According to r²SCAN, Y2ZnTi2S7 (C2/m) has a maximum local moment m_max of 0.58 Bohr magnetons, a J_s of 0.00 T and a FM stabilisation energy against the most favourable competing order of -20.1 meV per magnetic atom.